1. CoGe2F6 (C2/c): r2SCAN+U magnitude of e²qQ/h at the Ge site 88.6 MHz, highest pure quadrupole resonance frequency of germanium 14.3 MHz
2. BaZn$_3$Sn$_3$ (No. 166): r²SCAN magnitude of e²qQ/h at the Zn site 10.5 MHz, highest pure quadrupole resonance frequency of zinc 2.93 MHz, EFG tensor eigenvalue V$_{zz}$ for Sn -15.6 ×10²¹ V/m², asymmetry parameter η of the Sn EFG tensor 0.96
3. ZrV$_2$Ru$_3$ (No. 123): r²SCAN magnitude of e²qQ/h at the V site 1.94 MHz, highest pure quadrupole resonance frequency of vanadium 0.415 MHz
4. Ba$_2$YCu$_2$InO$_7$ (No. 123): r2SCAN+U magnitude of e²qQ/h at the In site 641 MHz, highest pure quadrupole resonance frequency of indium 107 MHz
5. Ti$_2$Au$_8$Zn (No. 12): r²SCAN magnitude of e²qQ/h at the Zn site 13.5 MHz, highest pure quadrupole resonance frequency of zinc 3.94 MHz
6. Sr$_4$N$_2$BrCl (No. 10): r²SCAN magnitude of e²qQ/h at the Cl site 5.19 MHz, highest pure quadrupole resonance frequency of chlorine 2.60 MHz
7. LiAg$_3$O$_2$ (No. 72): r²SCAN magnitude of e²qQ/h at the O site 1.36 MHz, highest pure quadrupole resonance frequency of oxygen 0.406 MHz
8. NaAlH$_3$BP$_2$O$_{10}$ (No. 15): r²SCAN magnitude of e²qQ/h at the Al site 3.11 MHz, highest pure quadrupole resonance frequency of aluminum 0.889 MHz, EFG tensor eigenvalue V$_{zz}$ for B -0.172 ×10²¹ V/m², asymmetry parameter η of the B EFG tensor 0.58, magnitude of e²qQ/h at the B site 0.169 MHz, highest pure quadrupole resonance frequency of boron 0.089 MHz
9. KNaCmNbO5 (P4/nmm): r²SCAN magnitude of e²qQ/h at the Na site 1.86 MHz, highest pure quadrupole resonance frequency of sodium 0.930 MHz, EFG tensor eigenvalue V$_{zz}$ for Nb 9.55 ×10²¹ V/m², asymmetry parameter η of the Nb EFG tensor 0.00, magnitude of e²qQ/h at the Nb site 73.9 MHz, highest pure quadrupole resonance frequency of niobium 12.3 MHz
10. niobium(V) oxynitride (NbON) (No. 11): r²SCAN magnitude of e²qQ/h at the O site 1.12 MHz, highest pure quadrupole resonance frequency of oxygen 0.332 MHz, EFG tensor eigenvalue V$_{zz}$ for N -1.37 ×10²¹ V/m², asymmetry parameter η of the N EFG tensor 0.13, magnitude of e²qQ/h at the N site 0.679 MHz, highest pure quadrupole resonance frequency of nitrogen 0.531 MHz
11. Ca$_2$GaGeN (No. 11): r²SCAN magnitude of e²qQ/h at the Ge site 7.76 MHz, highest pure quadrupole resonance frequency of germanium 1.29 MHz, EFG tensor eigenvalue V$_{zz}$ for N 2.10 ×10²¹ V/m², asymmetry parameter η of the N EFG tensor 0.85, magnitude of e²qQ/h at the N site 1.04 MHz, highest pure quadrupole resonance frequency of nitrogen 0.998 MHz
12. Cs$_5$Au$_2$HCl (No. 63): r2SCAN+rVV10 magnitude of e²qQ/h at the Cl site 1.74 MHz, highest pure quadrupole resonance frequency of chlorine 0.872 MHz